DFT results

orthorhombic CdSO4 [No. 63], (021) face; r2SCAN; γ_surf: 0.49 J m-2
trigonal LaRhTeO6 [No. 163]; derived from AMSET without the carriers' screening of phonons (r2SCAN's bands fitted to HSE06's, with spin-orbit coupling), and from the phonons' Boltzmann equation (r2SCAN+rVV10); peak n-type ZT at 600 K with the lattice thermal conductivity scaled from 300 K: 0.0393
NaPt5Be4 [Pmmm]; r2SCAN; modulus of rigidity: 36 GPa; elastic modulus: 93 GPa
monoclinic Sr2YSbO6 [No. 14]; an independent-particle absorption spectrum (r2SCAN, shifted to HSE06's gap); calculated absorption onset relative to the band gap: 0.41 eV; birefringence at a wavelength of 589 nm: 0.010; index of refraction at 589 nm: 1.89
Ta5Ge3B [P63/mcm]; r2SCAN+rVV10; mean atomic volume: 15.0 Å³/atom
cubic Sc2OsIr [No. 225]; phonons alone in r2SCAN, at 300 K; electron λ_mfp (300 K, r2SCAN): 28.1 nm
orthorhombic BaMg2S3 [No. 71]; HSE06; formation energy: -1.81 eV atom⁻¹
rhombohedral LaCr3(BO3)4 [No. 155]; HSE06; mean free path above which phonons carry half of the heat at room temperature (Boltzmann transport, HSE06): 22.5 nm; relative contribution of four-phonon processes to the scattering of heat-carrying modes at room temperature, from the Boltzmann transport equation with HSE06: 14.0 %